Task: estimate the B3LYP-D4/C-PCM result for the intermediate in the aqueous oxidation of the In-As bond of In(OH)2(H2O)-AsH2 (a cluster model of InAs) by H2O2 (3 further explicit waters, etchant at 1 mol/L, multistep oxidation; at this point: with the bond whole and no new group other than water on the metal after the oxidant has split).
Answer: In-As bond distance (bond to the leaving group) 2.839 angstrom